Simulation summary

compound & system & functional & remark & C 1s core ionization energy (relative to the vacuum level of the surface with no adsorbate, calibrated using one experimental peak) [eV] \\
\hline
amorphous SiO2 surface at a coverage of 4.1 OH per nm² & C atom (in a molecule with no bond to the surface; bonded to O and Ru; C-O 1.17 Å, C-Ru 1.86 Å) of intact adsorbed tricarbonyl(1,3-cyclohexadiene)ruthenium, surface concentration Γ = 0.69 nm⁻² & PBEsol ΔSCF on r2SCAN+rVV10 geometries & its lab check passed, but had no case like this; one small patch, and a learned potential made the glass; the surface is metastable, as it has a lower form & 292.74 \\